Computed values

According to PBEsol, tetragonal HgTe [I-4m2] has an a-axis lattice constant of 5.873 Å, a lattice constant c of 3.081 Å, a calculated density of 10.26 g/cm3, an avg. NN distance rNN of 3.036 Å and a minimum interatomic distance of 3.036 Å. Measurements on HgTe (F-43m) find a density of 8.17 g/cm³.
According to PBEsol, monoclinic Ti3MoSi4 [Pm] has an a-axis lattice constant of 4.936 Å, a unit-cell edge length b of 3.643 Å, a lattice constant c of 6.358 Å and a lattice parameter β (conventional cell) of 90.57 °.